crystal; symmetry; functional; result
LaMn4O(BO3)3; Cm; r2SCAN+U; "main component Vzz of the EFG tensor at La 17.8 ×10²¹ V/m²; η of the EFG at La 0.70; abs(CQ) for La 88.7 MHz; frequency of the uppermost La NQR line 18.0 MHz"
trigonal Rb2Sn2SbAs; P3m1, no. 156; r2SCAN+rVV10; "main component Vzz of the EFG tensor at Sb -10.2 ×10²¹ V/m²; η of the EFG at Sb 0.00; abs(CQ) for Sb 134 MHz; frequency of the uppermost Sb NQR line 40.2 MHz; main component Vzz of the EFG tensor at As -11.5 ×10²¹ V/m²; η of the EFG at As 0.00"
monoclinic BaSrPt; C2/m, no. 12; r2SCAN+rVV10; "main component Vzz of the EFG tensor at Ba -1.36 ×10²¹ V/m²; η of the EFG at Ba 0.03; abs(CQ) for Ba 7.75 MHz; frequency of the uppermost Ba NQR line 3.88 MHz; main component Vzz of the EFG tensor at Sr 0.49 ×10²¹ V/m²; η of the EFG at Sr 0.39"
tetragonal Cs2Na(NH2)3; P42/m, no. 84; r2SCAN; "main component Vzz of the EFG tensor at Na 0.68 ×10²¹ V/m²; η of the EFG at Na 0.63; abs(CQ) for Na 1.70 MHz; frequency of the uppermost Na NQR line 0.905 MHz"
Cs2TiBr6; Fm-3m; r2SCAN+rVV10; "main component Vzz of the EFG tensor at Cs 0.00 ×10²¹ V/m²; main component Vzz of the EFG tensor at Ti 0.00 ×10²¹ V/m²; main component Vzz of the EFG tensor at Br 18.3 ×10²¹ V/m²; η of the EFG at Br 0.00; abs(CQ) for Br 136 MHz; frequency of the uppermost Br NQR line 68.2 MHz"
orthorhombic MgGaSn2; Cmmm, no. 65; r2SCAN; "main component Vzz of the EFG tensor at Mg 0.20 ×10²¹ V/m²; η of the EFG at Mg 0.30; abs(CQ) for Mg 0.959 MHz; frequency of the uppermost Mg NQR line 0.283 MHz; main component Vzz of the EFG tensor at Ga 1.33 ×10²¹ V/m²; η of the EFG at Ga 0.08"
Ba4ZnBi4; P42/nmc; r2SCAN+rVV10; "main component Vzz of the EFG tensor at Ba 2.61 ×10²¹ V/m²; η of the EFG at Ba 0.78; abs(CQ) for Ba 14.9 MHz; frequency of the uppermost Ba NQR line 8.17 MHz; main component Vzz of the EFG tensor at Zn 0.75 ×10²¹ V/m²; η of the EFG at Zn 0.00"
trigonal Cs3AgMg2Br8; P-3m1, no. 164; r2SCAN+rVV10; "main component Vzz of the EFG tensor at Ag -1.74 ×10²¹ V/m²; η of the EFG at Ag 0.00; main component Vzz of the EFG tensor at Mg -1.13 ×10²¹ V/m²; η of the EFG at Mg 0.00; abs(CQ) for Mg 5.46 MHz; frequency of the uppermost Mg NQR line 1.64 MHz"